Computed values

crystal	symmetry	case	theory	remark	volume [A^3/atom]
ordered Cd0.25Hg0.75Te0.25Se0.75	Cm, #8	-	DFT (r2SCAN)	-	31
Gd3GaO	Pm-3m, #221	[001] axis strained uniaxially by -2.4%	DFT (r2SCAN)	not the ground state	21
Hg2Be3S2Te3	Imm2, #44	-	PET-MAD-S 1.6 (machine-learned potential)	-	24
TaNi2Si2	I4/mmm, #139	-	r²SCAN+rVV10	-	13
WTaC2	Pmm2, #25	-	HISS	-	11
ordered CuSn0.5Ge0.5O3	Pmm2, #25	-	r²SCAN+D3(BJ)	not the ground state	12
CsRbLiAlH6	P3m1, #156	-	mBEEF	-	16
IrAgZn4Si2	P-6m2, #187	-	PET-OMAD-S (machine-learned potential)	-	15
Sc2CdGa3	P3m1, #156	-	DFT (r2SCAN)	-	19
HfZr2B2	C2/m, #12	-	optB88-vdW	-	17
NiAs-type BaO	-	[1-100] axis strained uniaxially by +1.2%	SG4	-	20
PbGaAlTe4	P4/nbm, #125	-	DFT (LDA)	-	30
VMoN2	Amm2, #38	-	r²SCAN+D3(BJ)+SOC	-	9
Ga7Sb5As2	R3m, #160	at 4 GPa	hybrid DFT (HSE06)	-	26
NaLi2BN2	I4/mmm, #139	-	DFT (r2SCAN)	-	10
ordered CsBeBr2.5Cl0.5	Cm, #8	-	DFT (r2SCAN)	-	33